A neutral I vacancy (site 1 of 2) in NaIn2BiI6 (R3) (30-atom cell) was studied in r2SCAN+rVV10, where its net spin moment of the cell equals 1 μB and its largest spin moment on one atom equals 0.476 μB.
Within r2SCAN meta-GGA, Cu substituting for Ru in RuIr3Co3 (P63/m) (1 in 4) (remark: doubtful) is found to have a net spin moment of the cell of 28.68 μB.
Within r2SCAN+D3(BJ), a neutral S vacancy (V_S) in ScAsS (#129) (48-atom cell) (remark: doubtful: the moment doesn't fit the electron count, so bands are partly filled on this k-mesh) is found to have a net spin moment of the cell of 0.919 μB and a largest spin moment on one atom of 0.078 μB.
Within BEEF-vdW, a neutral O vacancy (V_O) (site 1 of 4) in σ-Ni2P2O7 (#14) (44-atom cell) (remark: not the ground state) is found to have a net spin moment of the cell of 16 μB and a largest spin moment on one atom of 1.650 μB.
Bi substituting for Sn in CoB2SnO6 (R-3) (1 in 4) was studied in DFT (PBEsol), where its net spin moment of the cell equals 13 μB and its largest spin moment on one atom equals 2.651 μB.
Within r2SCAN meta-GGA, Ga6AlCN6 (#20) (far pair) (remark: doubtful: the moment doesn't fit the electron count, so bands are partly filled on this k-mesh) is found to have a net spin moment of the cell of 1.4 μB and a largest spin moment on one atom of 0.265 μB.
Ti substituting for Mg in rock-salt MgSe (Fm-3m) (1 in 16) was studied in SOGGA (remark: doubtful: the moment doesn't fit the electron count, so bands are partly filled on this k-mesh), where its net spin moment of the cell equals 1.86 μB and its largest spin moment on one atom equals 1.352 μB.
A neutral Zn vacancy (V_Zn) (6-fold site) in Zn4SnGeO8 (#12) (28-atom cell) was studied in DFT-LDA, where its net spin moment of the cell equals 0.000 μB and its largest spin moment on one atom equals 0.000 μB.
Within r2SCAN+D4, a neutral Al vacancy (V_Al) (next to 4 As) in GaAl3PAs3 (#156) (32-atom cell) (remark: doubtful: the moment doesn't fit the electron count, so bands are partly filled on this k-mesh) is found to have a net spin moment of the cell of 1.111 μB and a largest spin moment on one atom of 0.267 μB.
Mn substituting for Hg in HgTe (F-43m) (1 in 16) was studied in MS-PBEl, where its net spin moment of the cell equals 4.926 μB and its largest spin moment on one atom equals 4.337 μB.
A Ba atom occupying a K lattice site (Ba_K) (12-fold site) in glaserite-type K3ScV2O8 (16.7% Ba) was studied in vdW-DF2, where its net spin moment of the cell equals 0.995 μB and its largest spin moment on one atom equals 0.273 μB.
A neutral Sb-on-Cd antisite defect (Sb_Cd) in CsKCd2Sb2 (#164) (24-atom cell) was studied in HLE17 (remark: doubtful: the moment doesn't fit the electron count, so bands are partly filled on this k-mesh), where its net spin moment of the cell equals 0.637 μB and its largest spin moment on one atom equals 0.151 μB.